Simulation summary

rVV10 predicts that SnGeO4 [P-3m1, #164] (ε_biax = -2% in the (0001) plane) has a strain normal to the (0001) plane of 1.645 %.